{"formula": "Sr2Pd4InBi3", "sg": "P-4m2", "xc": "r²SCAN+rVV10", "Im ε_inter at ħω = 0.5 eV": 76, "Im ε_inter at ħω = 0.75 eV": 42, "Im ε_inter at ħω = 1 eV": 24, "Im ε_inter at ħω = 1.25 eV": 21, "Im ε_inter at ħω = 1.5 eV": 17, "Im ε_inter at ħω = 2 eV": 7.4}
{"formula": "MgCu6In", "sg": "Amm2", "xc": "r²SCAN", "Im ε_inter at ħω = 0.5 eV": 75, "Im ε_inter at ħω = 0.75 eV": 43, "Im ε_inter at ħω = 1 eV": 33, "Im ε_inter at ħω = 1.25 eV": 22, "Im ε_inter at ħω = 1.5 eV": 13, "Im ε_inter at ħω = 2 eV": 4.6}
{"formula": "monoclinic La2PdPtAu", "sg": "P21/m, no. 11", "xc": "r²SCAN", "Im ε_inter at ħω = 0.5 eV": 56, "Im ε_inter at ħω = 0.75 eV": 48, "Im ε_inter at ħω = 1 eV": 32, "Im ε_inter at ħω = 1.25 eV": 23, "Im ε_inter at ħω = 1.5 eV": 18, "Im ε_inter at ħω = 2 eV": 15}
{"formula": "hexagonal Sn5Bi", "sg": "P6/mmm, no. 191", "xc": "r²SCAN", "Im ε_inter at ħω = 3 eV": 5.6, "Im ε_inter at ħω = 5 eV": 3.9}
{"formula": "tetragonal DyRh2B2C", "sg": "I4/mmm, no. 139", "xc": "r²SCAN", "Im ε_inter at ħω = 0.5 eV": 22, "Im ε_inter at ħω = 0.75 eV": 25, "Im ε_inter at ħω = 1 eV": 26, "Im ε_inter at ħω = 1.25 eV": 22, "Im ε_inter at ħω = 1.5 eV": 19, "Im ε_inter at ħω = 2 eV": 17}
{"formula": "La3NiGa", "sg": "C2/m", "xc": "r²SCAN", "Im ε_inter at ħω = 0.5 eV": 84, "Im ε_inter at ħω = 0.75 eV": 57, "Im ε_inter at ħω = 1 eV": 40, "Im ε_inter at ħω = 1.25 eV": 33, "Im ε_inter at ħω = 1.5 eV": 30, "Im ε_inter at ħω = 2 eV": 25}
{"formula": "orthorhombic HfAuZn3", "sg": "Pnma, no. 62", "xc": "r²SCAN", "Im ε_inter at ħω = 0.5 eV": 85, "Im ε_inter at ħω = 0.75 eV": 47, "Im ε_inter at ħω = 1 eV": 42, "Im ε_inter at ħω = 1.25 eV": 36, "Im ε_inter at ħω = 1.5 eV": 31, "Im ε_inter at ħω = 2 eV": 25}
{"formula": "tetragonal MnNi2Al5", "sg": "I4/mmm, no. 139", "xc": "r²SCAN", "Im ε_inter at ħω = 0.5 eV": 20, "Im ε_inter at ħω = 0.75 eV": 23, "Im ε_inter at ħω = 1 eV": 34, "Im ε_inter at ħω = 1.25 eV": 33, "Im ε_inter at ħω = 1.5 eV": 30, "Im ε_inter at ħω = 2 eV": 24}
{"formula": "rhombohedral SrBiO3", "sg": "R-3, no. 148", "xc": "r²SCAN", "Im ε_inter at ħω = 0.5 eV": 19, "Im ε_inter at ħω = 0.75 eV": 3.7, "Im ε_inter at ħω = 1 eV": 0.84, "Im ε_inter at ħω = 1.25 eV": 0.39, "Im ε_inter at ħω = 1.5 eV": 0.18, "Im ε_inter at ħω = 2 eV": 0.02}
{"formula": "tetragonal CsCdBi", "sg": "P4/nmm, no. 129", "xc": "r²SCAN+rVV10", "Im ε_inter at ħω = 3 eV": 12, "Im ε_inter at ħω = 5 eV": 4.8}
{"formula": "tetragonal Mg5PdSn", "sg": "P4/mmm, no. 123", "xc": "r²SCAN", "Im ε_inter at ħω = 0.5 eV": 59, "Im ε_inter at ħω = 0.75 eV": 41, "Im ε_inter at ħω = 1 eV": 23, "Im ε_inter at ħω = 1.25 eV": 20, "Im ε_inter at ħω = 1.5 eV": 20, "Im ε_inter at ħω = 2 eV": 18}
{"formula": "tetragonal BaIn3Ge", "sg": "I4mm, no. 107", "xc": "r²SCAN", "Im ε_inter at ħω = 3 eV": 13, "Im ε_inter at ħω = 5 eV": 5.0}
{"formula": "tetragonal La2RhPd3Al4", "sg": "P-4m2, no. 115", "xc": "r²SCAN", "Im ε_inter at ħω = 0.5 eV": 87, "Im ε_inter at ħω = 0.75 eV": 56, "Im ε_inter at ħω = 1 eV": 39, "Im ε_inter at ħω = 1.25 eV": 25, "Im ε_inter at ħω = 1.5 eV": 18, "Im ε_inter at ħω = 2 eV": 15}
{"formula": "tetragonal Y4Mg3Zn", "sg": "P4/mmm, no. 123", "xc": "r²SCAN", "Im ε_inter at ħω = 3 eV": 11, "Im ε_inter at ħω = 5 eV": 4.9}
{"formula": "orthorhombic LiNi3Ge", "sg": "Cmcm, no. 63", "xc": "r²SCAN", "Im ε_inter at ħω = 3 eV": 10, "Im ε_inter at ħω = 5 eV": 8.3}
{"formula": "tetragonal In2Al", "sg": "I4/mcm, no. 140", "xc": "r²SCAN", "Im ε_inter at ħω = 3 eV": 5.2, "Im ε_inter at ħω = 5 eV": 0.99}
{"formula": "tetragonal NiIrGa2", "sg": "P4/mmm, no. 123", "xc": "r²SCAN", "Im ε_inter at ħω = 3 eV": 12, "Im ε_inter at ħω = 5 eV": 8.0}
{"formula": "tetragonal SrGeN", "sg": "P4/nmm, no. 129", "xc": "r²SCAN", "Im ε_inter at ħω = 3 eV": 5.3, "Im ε_inter at ħω = 5 eV": 6.4}
{"formula": "BaAgGaGe2", "sg": "I-4m2", "xc": "r²SCAN", "Im ε_inter at ħω = 3 eV": 16, "Im ε_inter at ħω = 5 eV": 7.0}
{"formula": "cubic Pd5AuSe8", "sg": "F-43m, no. 216", "xc": "r²SCAN", "Im ε_inter at ħω = 3 eV": 9.9, "Im ε_inter at ħω = 5 eV": 4.4}
{"formula": "zinc-blende SnGe", "xc": "r²SCAN", "Im ε_inter at ħω = 0.5 eV": 3.5, "Im ε_inter at ħω = 0.75 eV": 4.0, "Im ε_inter at ħω = 1 eV": 5.3, "Im ε_inter at ħω = 1.25 eV": 9.0, "Im ε_inter at ħω = 1.5 eV": 21, "Im ε_inter at ħω = 2 eV": 16}
{"formula": "orthorhombic YPd4Si", "sg": "Cmmm, no. 65", "xc": "r²SCAN", "Im ε_inter at ħω = 0.5 eV": 84, "Im ε_inter at ħω = 0.75 eV": 59, "Im ε_inter at ħω = 1 eV": 40, "Im ε_inter at ħω = 1.25 eV": 31, "Im ε_inter at ħω = 1.5 eV": 24, "Im ε_inter at ħω = 2 eV": 14}
{"formula": "rhombohedral Sr2CaPt7B2", "sg": "R-3m, no. 166", "xc": "r²SCAN", "Im ε_inter at ħω = 3 eV": 10, "Im ε_inter at ħω = 5 eV": 5.6}
{"formula": "cubic BaSrZnIn", "sg": "F-43m, no. 216", "xc": "r²SCAN", "Im ε_inter at ħω = 0.5 eV": 25, "Im ε_inter at ħω = 0.75 eV": 46, "Im ε_inter at ħω = 1 eV": 24, "Im ε_inter at ħω = 1.25 eV": 20, "Im ε_inter at ħω = 1.5 eV": 14, "Im ε_inter at ħω = 2 eV": 16}